Simulation summary

According to WC, Pb2SiSe4 (space group P21/c) (+3% uniaxial strain along [001]) has a calculated smallest direct gap of 1.686 eV.

At the DFT-r2SCAN level, Sn3HfS5Se3 (space group No. 6) (remark: doubtful: the gap is so narrow that the bands may be crossed or inverted) shows a calculated smallest direct gap of 0.529 eV.

At the PBE0@PBE level, orthorhombic SnZnN2 (space group No. 33) shows a calculated smallest direct gap of 1.722 eV.

According to HSE06@PBE, BaHfSi3O9 (space group P-6c2) (-0.8% biaxial strain in the (0001) plane) has a calculated smallest direct gap of 6.838 eV.

At the DFT-PBE level, Zn5MgO6 (space group No. 157) (biaxially strained by -0.75% in the (0001) plane) shows a calculated smallest direct gap of 1.119 eV.

According to DFT-HSE06, AlScLu2O6 (space group No. 123) has a calculated smallest direct gap of 4.207 eV.

According to rev-vdW-DF2, SnCdO2 (space group No. 99) has a calculated smallest direct gap of 1.145 eV.

At the DFT-HSE06 level, SnHfSe4 (space group No. 164) (under 6 GPa pressure) shows a calculated smallest direct gap of 1.480 eV.

According to HSE03, CuPt-ordered In2PAs has a calculated smallest direct gap of 0.682 eV.

At the DFT-PBE level, ZrHf3S3Se5 (space group No. 156) (biaxially strained by +2.4% in the (0001) plane) shows a calculated smallest direct gap of 1.166 eV.

At the HSE06@PBE level, GaInSSe (space group No. 156) shows a calculated smallest direct gap of 1.439 eV.

According to DFT-HSE06, SnGeSSe (space group No. 26) (ε_[001] = +1.5%, uniaxial) has a calculated smallest direct gap of 1.544 eV.

According to DFT-HSE06, CuInC2O6 (space group R-3) (at 1.5 GPa) has a calculated smallest direct gap of 2.110 eV.

At the PBE0@PBE level, SnHfO4 (space group No. 65) (biaxially strained by -0.8% in the (100) plane) shows a calculated smallest direct gap of 4.743 eV.

At the GW (G0W0 from PBE) level, AlGa2Sb3 (space group No. 119) shows a calculated smallest direct gap of 0.768 eV.

According to HSE06@PBE, HfGe2SiO8 (space group No. 47) (uniaxial [001] strain of +1.5%, laterally clamped) has a calculated smallest direct gap of 3.417 eV.

According to DFT-PBE, Sc2YLaO6 (space group No. 123) has a calculated smallest direct gap of 2.574 eV.

According to DFT (LDA), cubic Na2S has a calculated smallest direct gap of 2.217 eV.

At the DFT-PBE level, beta-Li3AsO4 (biaxially strained by +0.5% in the (001) plane) shows a calculated smallest direct gap of 4.270 eV.

According to AM05, Ge3Si13 (space group No. 8) (ε_[100] = -1%, uniaxial) has a calculated smallest direct gap of 0.553 eV.

According to DFT-HSE06, Na4MgTe2Cl2 (space group I4/mmm) (-0.75% uniaxial strain along [110]) (remark: doubtful: the step to a band edge, which was taken from another method's bands, may not hold here) has a calculated smallest direct gap of 2.050 eV.

At the PBE0@PBE level, LaSi2NbO8 (space group No. 119) (biaxially strained by +2.25% in the (001) plane) shows a calculated smallest direct gap of 4.985 eV.

According to DFT-HSE06, Al2LuLaO6 (space group No. 155) has a calculated smallest direct gap of 6.645 eV.

At the PBE0 level, InBi3S3Se3 (space group No. 160) shows a calculated smallest direct gap of 1.569 eV.